Calculated properties

- tetragonal RuFeTiSi (P4/nmm): r²SCAN formation energy from the elements -0.72 eV/atom
- monoclinic Zn2YbSrO4 (P2_1/c): r²SCAN (remark: the magnetic order is undecided) magnetization M 0.03 Bohr magnetons per atom
- rhombohedral Y3O (R-3c), (11-20) surface: r²SCAN WF 3.14 eV
- Pd5Cu2In2 (Cmcm), spin-orbit: if heavy: phonons alone in r2SCAN, at 300 K resistivity due to phonon scattering at 300 K, calculated with the r2SCAN functional and any correction for spin-orbit interaction 4.15 μΩ-cm, electronic mean free path ℓ at T = 300 K from r²SCAN, with any spin–orbit coupling correction included 31.4 nm
- Sc4MgB4ON2 (P-3m1): r²SCAN 300 K resistivity of 8-nm-wide square nanowires from r2SCAN, corrected for spin-orbit interaction where applicable 35.6 μΩ-cm, electron Drude lifetime τD at T = 300 K from r2SCAN, with spin–orbit correction if any 20.2 fs, ρph(77 K) from Ziman's formula (r2SCAN, with any SOC correction) 0.69 μΩ-cm, r2SCAN plasma energy including any spin-orbit correction 3.37 eV, phonon-limited TCR at 300 K (r2SCAN, including any SOC correction) 0.534 % per K, ρ_max/ρ_min over crystal directions 3.17
- NiPtAl2Si2 (P-4m2): r²SCAN magnetization M 0.00 Bohr magnetons per atom
- tetragonal ZnSb2 (I4_122): HSE theoretical band-gap energy 0.00 eV
- LaZn2Si2 (I4/mmm): phonons alone in r2SCAN, at 300 K electron λ_mfp (300 K, r2SCAN) 7.6 nm
- monoclinic Ni4Pr8O17 (C2): r²SCAN ρ 7.34 g/cm3, energy above the lowest-energy combination of other phases 26 meV atom⁻¹
- monoclinic Nb3TaTiHfO8N4 (P2_1), (101) surface: r²SCAN surface energy σ 1.49 J/m^2
- rhombohedral ordered Ta0.75Nb0.25C (R-3m): r²SCAN elastic shear modulus 228 GPa, elastic modulus (E) 556 GPa
- rhombohedral Al4O11As2 (R32): r2SCAN+D4 V/N 10.2 Å³ per atom